Calculated properties

When an isolated Ar atom on free-standing pristine single-layer 1H-WSe2 (at the transition state for passing through) is calculated with HSE06-D3(BJ) on r2SCAN+rVV10 geometries (remark: bonds of the sheet break open; new bonds form within the sheet), the net spin moment is 2 μB and the calculated gap between the filled and empty levels at Γ (in a periodic sheet of 81 atoms) is 1.00 eV.
We ran PBE0-D3(BJ)/SMD//B3LYP-D4 on F⁻-mediated splitting of ScCl2(H2O)-OSc(OH)2(H2O) (Sc2O3 model cluster) at its Sc–O bond under aqueous conditions (3 further explicit waters, etchant at 1 mol/L, a path on which the metal first binds the new group) (remark: this method missed its lab check; includes the metal's uptake of water; the metal may hold too few waters; forms with a further bridge, which can be much lower, were left out) and found that its Gibbs energy of the reactant complex relative to the separated reactants (25 °C) is -68.4 kJ/mol, its Gibbs energy of the first transition state relative to the separated reactants (Sc-F forms, 25 °C) is -27.7 kJ/mol, its Gibbs energy of the intermediate relative to the separated reactants (with the bond whole and a new group other than water on the metal, 25 °C) is -94.9 kJ/mol, its Gibbs energy of the second transition state relative to the separated reactants (Sc-O breaks and H transfer, 25 °C) is -51.1 kJ/mol and its Gibbs energy of the product complex relative to the separated reactants (25 °C) is -73.6 kJ/mol.
We ran HSE06 on r2SCAN geometries on an In atom (bonded to 5 O; 2.89 Å from the defect) at an O vacancy holding one H (charge +1; as H on metal; the missing O was bonded to 3 In and 1 Zn; nearest metals In at 2.1 Å, In at 2.2 Å, Zn at 2.2 Å, In at 2.4 Å and Ga at 2.9 Å) in amorphous In-Ga-Zn-O (In:Ga:Zn = 3:1:1) (remark: such values missed their lab check, which had only other elements; a learned potential made the glass) and found that its quadrupole coupling C_Q of ¹¹⁵In is 203 MHz.
We ran ωB97X-D3(BJ) on the gas-phase oxidative addition Ru(cymene) + CH3OH → RuH(cymene)(CH3O) (cymene: p-cymene) and found that its O-H distance (reacting bond in the second reactant) is 0.96 Å, its O-H Mayer bond order (reacting bond in the second reactant) is 0.98 and its Hirshfeld charge on the O in the second reactant is -0.26 e.
When an O vacancy (charge 0; 4.1 Å into the amorphous ZrO2 from the interface; nearest its centre are O at 1.7 Å, O at 2.1 Å and O at 2.1 Å) in a stack of a-ZrO2 on a-Al2O3 is calculated with PBEsol on HSE06 geometries (remark: atoms' shifts narrowly missed their lab check; one small model of the interface; includes a wider rearrangement of the stack), the initial-state O 1s binding-energy shift caused by the defect (one atom 1.7 Å from the defect's centre) is 0.06 eV, the initial-state O 1s binding-energy shift caused by the defect (one atom 2.1 Å from the defect's centre, the lower in value of 2 sorts there) is 0.00 eV, the initial-state O 1s binding-energy shift caused by the defect (one atom 2.1 Å from the defect's centre, the higher in value of 2 sorts there) is 0.44 eV, the initial-state Zr 3d binding-energy shift caused by the defect (one atom 2.2 Å from the defect's centre) is -0.08 eV, the initial-state Zr 3d binding-energy shift caused by the defect (one atom 2.4 Å from the defect's centre) is -0.52 eV and the initial-state Zr 3d binding-energy shift caused by the defect (one atom 2.5 Å from the defect's centre) is 0.33 eV.
We ran r2SCAN+rVV10 on a polar o-phase (Pca21) Hf0.5Zr0.5O2 (111) layer between two grounded Pt (111) contacts (6 cation planes thick, ordered alloy, fcc Pt strained to fit the film, abrupt single-domain model, polarization counted from cubic fluorite, with 1/2 N added for each outermost cation at its top interface, polarized toward the top interface) (remark: not checked against measurements; an electrode reconstructed; an electrode reconstructed in the reference capacitor; includes any change in the interface's reconstruction) and found that its energy change from the stoichiometric interface (relative to N2 at 0 K, uncorrected) is 0.89 eV per N added.
When a substrate-free Hf0.5Zr0.5O2 film 6 cation layers thick, cut parallel to the (-111) plane of the monoclinic P21/c crystal (Hf and Zr in alternate planes, bare, doped with 1 Zn for Hf and 1 O vacancy per 44 Å² cell, dopants in the outermost cation layer) is calculated with LDA on r2SCAN+rVV10 geometries (remark: not checked against measurements), the solution energy (taking up wurtzite ZnO and giving off monoclinic HfO2) is 0.399 eV per Zn and the change on doping in the vacuum-level step (face near the dopants minus far face) is 0.09 eV.
We ran DFT (r2SCAN) on substitutional Pd on the Zr site in monoclinic O2Zr (net spin 1 μB at charge +1 and 0 μB at charge 0) (remark: the same atoms are lower as another defect; the host also self-traps holes; from an extrapolated curve; such barriers missed their lab check, and real ones can be far lower) and found that its classical capture barrier from the configuration-coordinate curves (hole capture at charge 0) is 0.18 eV and its Marcus capture barrier (hole capture at charge 0) is 0.18 eV.
We ran PBEsol on HSE06 geometries on substitutional W on the Ga site in GaInO4Zn [P2/m] (Ga and Zn ordered in rows, charge +2, spin 1/2, about Cs symmetry, nucleus: Ga with 4 O at 1.87 to 1.92 Å, 3.26 Å from the atom with the most spin) (remark: sensitive to the k-mesh; the isotropic part lacks core polarization) and found that its isotropic ⁶⁹Ga hyperfine coupling a is 380 MHz and its axial ⁶⁹Ga hyperfine coupling b (A∥ = a + 2b) is 4.44 MHz.
When diffusion of Mg along the Cu(111)–Ti(0001) coincidence boundary (matched at 4:3 surface cells, rotated by 30°, Ti strained by -0.6% and -0.6%) is calculated with RPBE (remark: the same calculation in r2SCAN missed its lab check; an idealized interface; may depend on the cell's width), the activation energy in the easiest direction minus the bulk's is -0.15 eV and the activation energy in the easiest direction minus the bulk's, plus the segregation energy is -0.21 eV.
When a TDMAZ adsorbate on the otherwise clean Pd(111) surface (coverage 0.95 per nm², intact) is calculated with r2SCAN+rVV10 (remark: this method missed its lab check), the adsorption energy (negative if bound) is -3.80 eV.
We ran r2SCAN+rVV10 on the reaction B-O-H* + Sn(NMe2)4 → B-O-Sn(NMe2)3* + HNMe2 (next cycle's ligand exchange; following O-H* + BCl3 → O-BCl2* + HCl and then O-BCl2* + H2O → O-BCl(OH)* + HCl and then O-BCl(OH)* + H2O → O-B(OH)2* + HCl; the grafted B is bonded to one O of the surface) on low-cristobalite SiO2(101) carrying 4.9 single (Q³) SiOH groups per 100 Å² (1.63 nm² cell) and found that its highest occupied level of the slab (before the step, relative to vacuum) is -8.05 eV, its lowest unoccupied level of the slab (before the step, relative to vacuum) is -1.42 eV and its change in the cell's outward dipole (at the transition state, from the surface before the step) is 0.87 e Å.
When an extra K atom in amorphous La2Si2O7 (charge +1, mean over cells) is calculated with RPA on r2SCAN's orbitals (remark: not checked against measurements; a learned potential made the glass; a lower path may be missing; from 1 of 2 cells), the change from r2SCAN in the barrier to migrate 10 Å from its lowest site is -0.01 eV.
When the recoil ejection of Si from the surface of reconstructed bare β-Si3N4(0001) (kick along the outward normal to the Si atom, which has 4 Si-N bonds to the surface and lies 0.61 Å below the highest atom, 1.50 nm² cell at 0 K, one trajectory after a recoil of 19.68 eV) is calculated with r2SCAN molecular dynamics, the gain in potential energy (at 4.74 fs) is 2.56 eV, the gain in potential energy (at 9.93 fs) is 4.82 eV, the gain in potential energy (at 14.57 fs) is 6.73 eV, the gain in potential energy (at 20.62 fs) is 8.89 eV, the gain in potential energy (at 27.5 fs) is 11.19 eV and the gain in potential energy (at 34.11 fs) is 12.30 eV.
We ran HSE06 on r2SCAN+rVV10 geometries on polar orthorhombic HfO2 (space group 29) with cation-site Y at 6.25% and compensating O vacancies on 1.56% of the O sublattice (clamped to the polar phase's (111) plane at +1% biaxial strain, in its own lowest orientation, one quasi-random Hf30Y2O63 cell) (remark: not checked against measurements) and found that its calculated band gap (counting any defect levels) is 4.98 eV.
When a Zn atom (bonded to 4 O; 3.10 Å from the defect) at two interstitial H from a split H2 (charge 0; as one H on metal and a hydroxyl; the metals nearest to either H are Zn at 1.6 Å, Zn at 1.7 Å, In at 2.6 Å, Zn at 2.6 Å and In at 2.6 Å) in amorphous InZnO_x (In/Zn = 2/1) is calculated with HSE06 on r2SCAN geometries (remark: such values missed their lab check; a learned potential made the glass; the sign means little, as η is near 1), the quadrupole coupling C_Q of ⁶⁷Zn is -10.9 MHz.
We ran r2SCAN+rVV10 on the HBr/α-MoO3(010) adsorption system (10.8 molecules nm⁻², initially clean surface) (1.29 nm² cell) (remark: a rebuilt layer, which a real surface needn't reach; the slab may be too thin) and found that its shift of the vacuum level from the unmodified surface (against the potential deep in the slab) is -1.03 eV.
When the band of the C-H stretch of CH3 bonded to Al and Hf (the higher in wavenumber of 2 such; one mode per cell) at the reacting site after the step O-H* + AlMe3 → O-AlMe2* + CH4 on hydroxylated monoclinic HfO2(-111), with 2.3 terminal OH and 2.3 bridging OH per nm² (1.3 nm² cell) is calculated with DFT (PBEsol) (remark: not checked against measurements; the product may have lower forms), the infrared intensity (per cell, field normal to the surface) is 9.1 km/mol.
When an O atom (bonded to 4 In; 3.28 Å from the defect) at an O vacancy (charge 0; the missing O was bonded to 3 In and 1 Ga; nearest metals Ga at 1.6 Å, In at 2.1 Å, In at 2.3 Å, In at 2.6 Å and In at 3.2 Å) in amorphous In-Ga oxide (In:Ga = 1:1) is calculated with DFT (r2SCAN) (remark: not checked against measurements; a learned potential made the glass; with the core hole its sign may differ), the initial-state O 1s binding-energy shift (relative to its element's mean in the defect-free film) is 0.13 eV and the initial-state O 1s binding-energy shift (relative to the same atom without the defect) is -0.04 eV.
When a Zn atom (neighbours O at 1.95, 1.95 and 2.04 Å; H at 1.59 Å; nearest metal Zn at 2.98 Å; 1.59 Å from the defect) at interstitial H (charge -1; as H on metal; nearest metals Zn at 1.6 Å, Ga at 2.1 Å, Ga at 2.4 Å, Zn at 3.0 Å and Zn at 3.1 Å) in amorphous GaZnO_x (Ga/Zn = 1/1) is calculated with LAK on r2SCAN geometries (remark: such values missed their lab check; a learned potential made the glass; usually not the lowest form at this charge), the quadrupole coupling C_Q of ⁶⁷Zn is -17.0 MHz and the field-gradient asymmetry η is 0.36.
When gaseous AsH(NMe2) (name: (dimethylamido)hydridoarsenic) is calculated with binary-encounter-Bethe (BEB) theory on G0W0 levels//ωB97X-D3(BJ) (remark: not checked against measurements), the electron energy at the peak of the ionization cross section is 66 eV.
When an O atom (bonded to 4 In; 3.81 Å from the defect) at an O vacancy holding one H (charge +1; as H on metal; the missing O was bonded to 4 In; nearest metals In at 2.2 Å, In at 2.3 Å, In at 2.3 Å, In at 2.6 Å and In at 3.9 Å) in am-In2O3 is calculated with LAK on r2SCAN geometries (remark: such values missed their lab check; a learned potential made the glass; the sign means little, as η is near 1), the quadrupole coupling C_Q of ¹⁷O is -2.53 MHz.
When a regular Al-O bond near the interface of Al2O3 on Si(001) (1.8 Å into the amorphous Al2O3 from interface 1, the upper (001) face of Si against Al2O3, total charge 0, reaction: Al-O + H2O → Al-OH + H-O) is calculated with r2SCAN+rVV10 (remark: one path at one site in one model; an end point may not be fully relaxed; more than one step, with one saddle converged; not checked against measurements), the energy of the transition state relative to the neutral site alone and H2O in the gas is 0.19 eV.
When a reaction intermediate of TaH(CH3)2Cl2 + AlH3 → TaH2(CH3)Cl2 + AlH2(CH3) (ligand exchange, gas phase) (singlet, with both the old and the new bonds) is calculated with ωB97X-D3(BJ), the Ta-C distance (bond that the reaction breaks) is 2.32 Å, the Ta-C Mayer bond order (bond that the reaction breaks) is 0.64, the Al-H distance (bond that the reaction breaks) is 1.68 Å, the Al-H Mayer bond order (bond that the reaction breaks) is 0.42, the Ta-H distance (bond that the reaction forms) is 1.90 Å and the Ta-H Mayer bond order (bond that the reaction forms) is 0.48.